{"formula": "AcAg2F6", "sg": "C2/m", "xc": "DFT-HSE06", "computed band gap [eV]": 0.00}
{"formula": "Fr2AgScBr6", "sg": "Fm-3m", "xc": "r²SCAN+rVV10", "mean Bader basin volume (Fr) [Å³]": 41.6, "mean Bader basin volume (Ag) [Å³]": 19.4, "mean Bader basin volume (Sc) [Å³]": 10.4, "mean Bader basin volume (Br) [Å³]": 36.0}
{"formula": "UNi4Sn", "sg": "F-43m", "xc": "DFT-r2SCAN", "states at the Fermi level [per eV per atom]": 0.89}
{"formula": "Ba4NiTc2O12", "sg": "R-3m", "xc": "r²SCAN+U", "volume [Å³/atom]": 13.6}
{"formula": "SrSO4", "sg": "Pnma", "xc": "DFT-r2SCAN", "distance to the next valence band [eV]": 0.00}
{"formula": "Sr8Sb5Br", "sg": "I-4", "xc": "r²SCAN+rVV10", "electron mass (in the ab plane) [m_e]": 0.92, "electron mass (along c) [m_e]": 0.19}
{"formula": "Mg7Ag5In", "sg": "Imm2", "xc": "DFT-r2SCAN", "electrons per atom (filled shells, Ag 4d)": 9.9, "band centre from the Fermi level (filled shells, Ag 4d) [eV]": -5.44, "electrons per atom (filled shells, In 5s)": 1.6, "band centre from the Fermi level (filled shells, In 5s) [eV]": -5.65, "electrons per atom (filled shells, In 5p)": 3.5, "band centre from the Fermi level (filled shells, In 5p) [eV]": -2.64}
{"formula": "Ba2CaF8", "sg": "Cm", "xc": "DFT-r2SCAN", "mean Bader basin volume (Ba) [Å³]": 22.5, "mean Bader basin volume (Ca) [Å³]": 12.0, "mean Bader basin volume (F) [Å³]": 13.8}